Compound; Symmetry; System; Theory; Result
NbMn₂Te₆; C2/m, monoclinic; ε_biax = +1.6% in the (010) plane; HSE06; magnetization M 0.69 Bohr magnetons per atom
Ca₃Ag₄In₂; C2/m, monoclinic; [100] axis strained uniaxially by +1.2%; r2SCAN; "lattice parameter along the a axis 11.43 Å; unit-cell edge length b 4.745 Å; c 9.091 Å; mass per unit volume 5.832 g/cm³; average nearest-neighbour interatomic distance 2.923 Å; minimum first-shell coordination distance d_min of Ca 3.117 Å"
Mg₄Pd₃Cd; R-3m, rhombohedral; at the lattice parameters of Mg₄Pd₃Zn; r2SCAN; bulk modulus B_0 107 GPa
InSiTe₃; P-31m, trigonal; ε_biax = +0.5% in the (0001) plane; rev-vdW-DF2; "strain energy 0.396 meV/atom; direction-averaged in-plane stress σ_ip (positive for tension) 0.430 GPa"